First-principles data

crystal & case & theory & remark & Gibbs energy of the reactant complex relative to the separated reactants (25 °C) [kJ/mol] & Gibbs energy of the first transition state relative to the separated reactants (B-O forms, 25 °C) [kJ/mol] & Gibbs energy of the first intermediate relative to the separated reactants (adduct, 25 °C) [kJ/mol] & Gibbs energy of the second transition state relative to the separated reactants (H transfer, 25 °C) [kJ/mol] & Gibbs energy of the second intermediate relative to the separated reactants (adduct, 25 °C) [kJ/mol] & Gibbs energy of the third transition state relative to the separated reactants (B-O breaks and H transfer, 25 °C) [kJ/mol] \\
\hline
B–O bond scission in B(OH)2-OB(OH)2, a molecular model of B2O3, via acidic hydrolysis with H3O⁺ in water & associative pathway, 3 additional explicit waters, etchant concentration 1 mol/L & DLPNO-CCSD(T)/CBS//B3LYP-D4 plus ωB97M-V/SMD solvation & this method missed its lab check; probably too high, as the hydronium must stay beside the bond & 29.9 & 69.3 & 58.7 & 64.9 & 63.5 & 67.9 \\